Computed values

ZrAl$_3$ in C2/m, no. 12, Hf on the Zr site ($\mathrm{Hf_{Zr}}$), 1 in 8 by r²SCAN -> substitutional energy 0.36 eV
(0001)-oriented corundum-type In$_2$O$_3$ surface in R$\bar{3}$c, no. 167, 9.7 Å film by LDA -> surface energy 1.45 J/m2